Simulation summary

Within PBE0-D3(BJ)/SMD//B3LYP-D4 with 12 explicit outer waters, the aqueous half-reaction [VOF(OH)(H2O)3]⁺ + e⁻ ⇌ [VOF(OH)(H2O)3] (remark: the method's mean absolute error on like measurements is 0.19 V; a structure keeps a stray imaginary mode) is found to have a standard-state reduction potential referenced to SHE of 0.99 V. Within r2SCAN+rVV10//rev-vdW-DF2, the reaction Mo(PF3)6* → Mo(PF3)5* + PF3* on Si-terminated tetragonal MoSi2(112) precovered with 3.6 CH3 per nm² (1.65 nm² cell) (remark: the same calculation in rev-vdW-DF2 missed its lab check on clean surfaces' barriers; the barrier may be too high, as the path starts above the reactants' lowest state; only an estimate, as no saddle converged) is found to have a barrier height from the adsorbed reactant to the transition state of 1.97 eV, a TS energy vs. gas-phase reactant of 1.31 eV and a change in apparent activation energy relative to the clean surface, both measured from the gas phase of 0.47 eV. Within LAK on r2SCAN geometries, zinc-blende SiC (3C, F-43m) with 3.12% V substitution on the C sublattice (1.5×10²¹ dopants/cm³) (neutral dopants in a periodic supercell, lattice constants fixed at the undoped r2SCAN values, 3m site symmetry, without SOC) (remark: not checked against measurements; the valence band edge is ill-defined) is found to have a calculated centre of gravity of the minority-spin impurity band in the band gap above the top of the valence band of 0.88 eV, a calculated minimum energy E$_{min}$ of the impurity-derived minority-spin gap states (vs. VBM) of 0.69 eV, a calculated energy above E$_v$ of the top of the minority-spin impurity band in the band gap of 1.01 eV, an in-gap impurity band (IB) occupancy for minority spin of 100 %, a V character of the minority-spin in-gap impurity band of 42 % and an in-gap IB weight on the NN atoms of V (minority spin, ↓) of 25 %. A Ga–H defect pair (Ga$_{Mg}$–H$_{i}$) in cubic MgO in Fm$\bar{3}$m (charge -1, spin 1/2, about C3v symmetry, nucleus: O with 5 Mg at 2.01 to 2.11 Å and 1 Ga at 2.28 Å, 2.28 Å from the atom with the most spin, mean of 3 alike) was studied in hybrid DFT (HSE06) (remark: this charge is never the stable one), where its atomic p spin population ρ$_p$ (PAW sphere) equals 0.064 electrons. Within PBEsol ΔSCF on r2SCAN+rVV10 geometries, a C atom (bonded to 3 H and N; one of 4 alike) of intact adsorbed Hf(NEtMe)4 on bare Cu(111) slab (adsorbed at a surface density of 0.67 × 10¹⁴ per cm²) (remark: not checked against measurements) is found to have a core-level C 1s binding-energy shift (relative to C bonded to 3 H and N in gaseous Hf(NEtMe)4, a mean over 4 such atoms, after adding the adsorbate-free surface's work function) of -0.61 eV. An F atom (in HF, which has no bond to the surface; bonded to H; accepting 2 H bonds from O, donating an H bond to O) of reacted atomic F (turned into HF (with H from the slab, with no bond to the surface)) on α-cristobalite SiO2(101) with 4.9 single silanols per nm² (coverage 0.61 per nm²) was studied in r2SCAN ΔSCF on r2SCAN+rVV10 geometries (remark: not checked against measurements; other products may be lower), where its F 1s binding-energy shift excluding final-state relaxation, relative to F bound to H in gaseous HF equals 0.32 eV. Within r2SCAN on HSE06 geometries, a substitutional Y impurity at the Hf site in zircon-type HfSiO$_4$ (charge 0, spin 1/2, about C1 symmetry, nucleus: Si with 4 O at 1.60 to 1.66 Å, 1.66 Å from the atom with the most spin) (remark: the defect's images may have set the spin's place; the isotropic part lacks core polarization) is found to have a ²⁹Si Fermi contact term of 22.4 MHz and a b(²⁹Si) (A∥ = a + 2b) of -0.60 MHz. Within harmonic transition-state theory on rev-vdW-DF2, the reaction Ru(EtCp)(dmpd)* → Ru(CH3C(CH)CHC(CH2)CH3)(EtCp)* + H* on Ru(10-15) precovered with 5.9 CO per nm² (1.69 nm² cell, dmpd: 2,4-dimethylpentadienyl) (remark: this method missed its lab check on clean surfaces' barriers; the barrier may be too high, as the path starts above the reactants' lowest state; may be too fast, as any rise to the separated fragments isn't counted) is found to have a log10 of the rate constant of the forward reaction in s⁻¹ at 200 °C of 9.5, a log10 of the rate constant of the forward reaction in s⁻¹ at 300 °C of 10.4 and a log10 of the rate constant of the forward reaction in s⁻¹ at 400 °C of 11.0. A Ga atom (bonded to 4 O at 1.83 to 1.90 Å) in amorphous InGaO_x (In/Ga = 1/2) (non-defective cell, melt-quench realization 7) was studied in HSE06 on r2SCAN geometries (remark: such values missed their lab check; a learned potential made the glass), where its C_Q(⁷¹Ga) equals -24.2 MHz. SiCl adsorbed on Ru/Si-terminated CsCl-type RuSi(110) precovered with 6.2 P per nm² (0.97 nm² cell) was studied in rev-vdW-DF2 (remark: this method missed its lab check on clean surfaces), where its formation energy (gas-phase references: SiH$_4$, HCl, H$_2$) equals -1.15 eV and its change in adsorbate binding energy from the clean surface (positive = weakened, negative = strengthened) equals 0.41 eV. Within DFT (r2SCAN), C on O's site next to C on O's site in HfO2 in Pca21 (charge +4, at a 4-fold site of O, C1 symmetry, local vibrational mode: the 2nd highest of 4) (remark: its lab check passed, but had no case like this) is found to have a harmonic wavenumber of 1089 1/cm and a wavenumber ν̃ in the harmonic approximation with both defect C atoms labelled with C-13 instead of C-12 of 1057 1/cm. wurtzite-structure CdSe (P6₃mc) with an Al concentration of 1.1×10²¹ cm⁻³, i.e. 6.25% of the Cd replaced (neutral dopants in a periodic supercell, lattice constants fixed at the undoped r2SCAN+rVV10 values, without SOC) was studied in DFT (r2SCAN) (remark: not checked against measurements), where its doping-induced shift of the lowest VBM-derived level equals -0.540 eV, its spectral weight of the lowest VBM-derived level equals 7 %, its doping-induced shift of the second-lowest sublevel of the split valence band edge equals -0.066 eV and its share of the valence-band-edge spectral weight in the second-lowest split level equals 83 %.